Formula	Space group	Case	Functional	Result
V2Be3B	Cmcm	-	r²SCAN	heat of formation -0.36 eV per atom
Sr$_{2}$FeRhO$_{6}$	P4/mmm, #123	transition: Curie	r2SCAN linear response, Monte Carlo	T$_{C}$ from linear-response J$_{ij}$ 637 K
LiSr2PdH5	Pmmm	-	r²SCAN	volumetric mass density 4.33 g/cm^3; decomposition energy ΔE$_{d}$ (compound minus competing phases) 37 meV/atom; atomisation energy per atom 2.90 eV per atom; density of states at the Fermi level 0.21 per eV per atom
CsCu(ClO$_{4}$)Cl$_{2}$	Cmcm, #63	-	r²SCAN	volumetric mass density 3.10 g/cm^3; decomposition energy ΔE$_{d}$ (compound minus competing phases) 76 meV/atom; atomisation energy per atom 2.93 eV per atom